AMSET without the carriers' screening of phonons (r2SCAN's bands fitted to HSE06's, with spin-orbit coupling) run on inverse perovskite Ba3SiO, temperature: 600, bands: hse06, carriers: electrons, doping: 19 finished: n-type carrier mobility at 600 K computed with AMSET = 27 cm² V⁻¹ s⁻¹, μe (AMSET, 600 K, second-best axis) = 23 cm² V⁻¹ s⁻¹, fraction of electron scattering due to polar phonons in the pure crystal at 600 K = 98 %, polar optical phonon scattering rate of electrons in the pure crystal at 600 K = 128.7 per ps, AMSET carrier mobility at an n-type doping level of 10¹⁹ cm⁻³ and T = 600 K = 25 cm² V⁻¹ s⁻¹, electrical conductivity at an electron concentration of 10¹⁹ cm⁻³ and 600 K (AMSET) = 39 S/cm
PBEsol+U+V run on Cs3NiO3 (P-1), element: Ni finished: average linear-response Hubbard U = 7.31 eV, metal–ligand Hubbard ⟨V⟩ (LR) = 1.51 eV, d-state share of the valence band edge calculated with PBEsol+U+V = 10 %
DFT-r2SCAN run on Li2WSiN4 (I-4) finished: ΔEf = -0.95 eV per atom
DFT-r2SCAN run on HgCd2ZnSb4 (P21), (001) surface finished: valence band maximum below the vacuum level = 4.55 eV
Boltzmann equation in r2SCAN+rVV10 run on KAsS2 (R-3) finished: mean relative phonon linewidth at 300 K (dispersion-corrected r2SCAN) = 9.1 %
strained cells' levels (r2SCAN, without spin-orbit coupling) run on GeAsTe3 (R-3), temperature: 600, bands: hse06, carriers: holes, doping: 19 finished: valence-band deformation potential = 1.7 eV
harmonic phonons (r2SCAN+U, with PBEsol+U's Born charges) run on ZnMnO2 (I-42d) finished: r2SCAN+U frequency of the lowest zone-center optical mode (imaginary reported as negative) = 124 1/cm, highest Γ-point phonon frequency without LO-TO splitting (r2SCAN+U) = 530 1/cm, lowest phonon frequency at cell-doubling wave vectors (r2SCAN+U, negative if imaginary) = 80 1/cm, lowest phonon frequency ω_min in r2SCAN+U (negative if imaginary, otherwise set to 0) = 0 1/cm, highest r2SCAN+U phonon frequency = 546 1/cm, average phonon frequency (r2SCAN+U) = 308 1/cm
DFT-r2SCAN run on Ti3TaO8 (P-4m2) finished: shear modulus = 62 GPa, Young modulus = 168 GPa
isotropic Eliashberg theory in r2SCAN run on HfZrN2 (R-3m) finished: superconducting transition temperature from isotropic Eliashberg theory = 12.6 K
Boltzmann equation in the hybrid HSE06 run on BaSnF6 (R-3), temperature: 300 finished: directionally averaged HSE06 κL at 300 K = 1.01 W m⁻¹ K⁻¹, phonon thermal conductivity κph in the direction where it is lowest, from the Boltzmann equation with HSE06 at 300 K = 0.98 W m⁻¹ K⁻¹, HSE06 Boltzmann-transport lattice thermal conductivity anisotropy (highest/lowest direction) at 300 K = 1.11, mean relative phonon linewidth at 300 K (BTE, HSE06) = 7.69 %, coherence (tunnelling) conductivity normalised to total κL at 300 K (HSE06 + BTE) = 29.53 %
DFT-r2SCAN run on V5Mn7Fe4(110) surface (P-43m) finished: surface energy per unit area = 2.03 J/m^2
DFT-r2SCAN run on K2SiS4 (C2/c) finished: ΔEf = -1.10 eV per atom